Q: What does PBEsol give for MgMnSe<sub>2</sub> (P4/mmm, #123) (under 2.5 GPa) (remark: not the ground state)?
A: The volume change is -3.916 %.

Task: estimate the PBEsol result for CaCrRh<sub>2</sub> (P4/mmm, #123) (under 9 GPa).
Answer: volume change -5.942 %

Q: What does r2SCAN give for Cr<sub>3</sub>Mo<sub>3</sub>Si<sub>2</sub> (R-3, #148) (under 7.5 GPa)?
A: The volume change is -2.649 %.

Q: What does r2SCAN+D3(BJ) give for Zr<sub>4</sub>S<sub>5</sub>Se<sub>2</sub>Te (P3m1, #156) (under 2 GPa)?
A: The volume change is -5.155 %.

Task: estimate the r2SCAN result for TlSe-type InGaSe2 (I4/mcm) (at 2 GPa).
Answer: volume change -5.746 %

Q: What does HSE06+D3 give for beta-KrF<sub>2</sub> (P4<sub>2</sub>/mnm, #136) (under 4 GPa)?
A: The volume change is -17.88 %.

Q: What does r2SCAN give for BaVCoP2 (I-4m2) (at 6 GPa)?
A: The volume change is -6.365 %.

Q: What does r2SCAN+D3(BJ) give for Ga<sub>2</sub>S<sub>3</sub> (R-3m, #166) (under 4.5 GPa)?
A: The volume change is -7.793 %.

Task: estimate the rev-vdW-DF2 result for Fe<sub>2</sub>AsI (R3m, #160) (under 4.5 GPa).
Answer: volume change -11.65 %

Task: estimate the r2SCAN result for CuGe4Se3Te2 (I4mm) (at 2 GPa).
Answer: volume change -3.877 %

Task: estimate the r2SCAN result for Sr2Ag2PSb (P-6m2) (at 0.5 GPa).
Answer: volume change -0.983 %

Task: estimate the HSE06+D3 result for PICl<sub>6</sub> (P-42<sub>1</sub>m, #113) (under 4 GPa).
Answer: volume change -22.97 %

Q: What does r2SCAN give for Ti<sub>3</sub>Mo<sub>2</sub>C<sub>2</sub>N<sub>3</sub> (R3m, #160) (under 8 GPa)?
A: The volume change is -2.494 %.

Task: estimate the PBEsol result for MgPb<sub>2</sub>ZnS<sub>4</sub> (I-4, #82) (under 4 GPa) (remark: doubtful: the cells may differ in a second way, such as a distortion that only some of them made, so their differences needn't come from the stated change).
Answer: volume change -20.09 %

Q: What does r2SCAN give for Pd<sub>9</sub>AgBi<sub>2</sub> (P4/mmm, #123) (under 6 GPa)?
A: The volume change is -3.617 %.

Q: What does r2SCAN give for MnCo<sub>3</sub>Pt<sub>2</sub>Ni<sub>2</sub> (P-4m2, #115) (under 8 GPa)?
A: The volume change is -3.479 %.

Q: What does HSE06+D3 give for C<sub>3</sub>H<sub>12</sub>AlN (R3m, #160) (under 2 GPa) (remark: doubtful: two programs disagree under rVV10)?
A: The volume change is -12.91 %.

Task: estimate the r2SCAN result for Ag2CuIn (P3m1) (at 12 GPa).
Answer: volume change -9.579 %

Task: estimate the HSE06+D3 result for In5Ga3Se7S (P3m1) (at 1.5 GPa).
Answer: volume change -5.444 %

Q: What does r2SCAN give for Ga<sub>3</sub>BP<sub>4</sub> (I-42m, #121) (under 12 GPa)?
A: The volume change is -9.169 %.

Q: What does r2SCAN give for ilmenite CdTiO3 (R-3) (at 8 GPa)?
A: The volume change is -4.259 %.

Task: estimate the PBEsol result for Nb<sub>6</sub>Fe<sub>7</sub> (R-3m, #166) (under 8 GPa).
Answer: volume change -3.463 %

Task: estimate the r2SCAN+D3(BJ) result for Zr<sub>2</sub>TiVS<sub>8</sub> (P-3m1, #164) (under 1 GPa).
Answer: volume change -2.607 %

Q: What does r2SCAN+rVV10 give for Si<sub>9</sub>C<sub>7</sub> (P3m1, #156) (under 8 GPa)?
A: The volume change is -6.702 %.

Task: estimate the HSE06 result for MgZn<sub>6</sub>S<sub>6</sub>Se (R3m, #160) (under 1 GPa).
Answer: volume change -1.347 %

Q: What does r2SCAN give for FePt3Ni12 (P4/mmm) (at 6 GPa)?
A: The volume change is -2.499 %.

Task: estimate the r2SCAN result for RbAlSe<sub>2</sub>O<sub>8</sub> (P-3m1, #164) (under 16 GPa).
Answer: volume change -22.30 %

Task: estimate the r2SCAN result for Mn<sub>2</sub>RuGa (P4/mmm, #123) (under 8 GPa).
Answer: volume change -4.654 %

Q: What does HSE06 give for Pb<sub>2</sub>ZnWO<sub>6</sub> (I4/m, #87) (under 12 GPa)?
A: The volume change is -6.536 %.

Task: estimate the HSE06 result for Ta<sub>4</sub>Ir<sub>5</sub>P<sub>5</sub> (I-4, #82) (under 4 GPa).
Answer: volume change -1.918 %

Task: estimate the PBEsol result for WFe3Ni4 (I4/mmm) (at 4 GPa).
Answer: volume change -1.660 %

Task: estimate the HSE06+D3 result for Ga<sub>7</sub>AlSe<sub>5</sub>S<sub>3</sub> (P3m1, #156) (under 3 GPa).
Answer: volume change -8.567 %